First-principles data

the aqueous equilibrium [Si(C6H6O7)(OH)2(H2O)] ⇌ [Si(C6H6O7)(OH)3]⁻ + H⁺, ligand, in any protonation state: citrate by r2SCAN-D4/SMD//B3LYP-D4 with no outer waters and a literature proton hydration energy (remark: the same calculation in ωB97M-V/SMD missed its lab check; the method's mean absolute error on like measurements is 4.0 log units) → pKa at 25 °C -0.5
loss of H⁺ from [Y(OH)$_2$(H$_2$O)$_5$]⁺ to give [Y(OH)$_3$(H$_2$O)$_4$] in water by ωB97M-V/SMD//B3LYP-D4 with 12 explicit outer waters (remark: this method missed its lab check; the method's mean absolute error on like measurements is 1.6 log units) → pKa at 25 °C 10.6, standard Gibbs energy of reaction at 25 °C 60.6 kJ/mol
reaction [Ag(NH$_2$OH)(H$_2$O)$_3$]⁺ ⇌ [Ag(NH$_2$OH)(OH)] + 2 H$_2$O + H⁺ in aqueous solution, ligand, in any protonation state: hydroxylamine by PBE0-D3(BJ)/SMD//B3LYP-D4 with no outer waters and a literature proton hydration energy (remark: the same calculation in ωB97M-V/SMD missed its lab check; the method's mean absolute error on like measurements is 4.1 log units) → pKa at 25 °C 9.9
[V(H$_2$O)$_6$]³⁺(aq) ⇌ [V(OH)(H$_2$O)$_5$]²⁺(aq) + H⁺(aq) by LC-ωPBE-D3(BJ)/SMD//B3LYP-D4 with no outer waters and a literature proton hydration energy (remark: the same calculation in ωB97M-V/SMD missed its lab check; the method's mean absolute error on like measurements is 4.1 log units) → pKa at 25 °C -5.0
the aqueous equilibrium [Al(C2H7O7P2)(H2O)4]²⁺ + H2O ⇌ [Al(C2H6O7P2)(H2O)5]⁺ + H⁺, ligand, in any protonation state: 1-hydroxyethane-1,1-diphosphonate by ωB97M-V/C-PCM//B3LYP-D4 with no outer waters and a literature proton hydration energy (remark: the same calculation in ωB97M-V/SMD missed its lab check) → pKa at 25 °C -4.4
loss of H⁺ from H$_3$NSO$_3$ to give H$_2$NSO$_3$⁻ in water, ligand, in any protonation state: sulfamate by DLPNO-CCSD(T)/CBS//B3LYP-D4 plus ωB97M-V/SMD solvation with no outer waters and a literature proton hydration energy (remark: the same calculation in ωB97M-V/SMD missed its lab check; the method's mean absolute error on like measurements is 3.2 log units) → pKa at 25 °C 0.4
loss of H⁺ from the C$_2$H$_4$N$_3$⁺ cation to give neutral C$_2$H$_3$N$_3$ in water, ligand, in any protonation state: 1,2,3-triazole by r2SCAN-D4/SMD//B3LYP-D4 with 12 explicit outer waters (remark: the method's mean absolute error on like measurements is 2.0 log units) → pKa at 25 °C -0.4
the aqueous equilibrium [Bi(C2H3N3)(H2O)7]³⁺ ⇌ [Bi(C2H3N3)(OH)(H2O)6]²⁺ + H⁺, ligand, in any protonation state: 1,2,4-triazole by r2SCAN-D4/SMD//B3LYP-D4 with 12 explicit outer waters (remark: the same calculation in ωB97M-V/SMD missed its lab check; the method's mean absolute error on like measurements is 2.6 log units) → pKa at 25 °C -0.5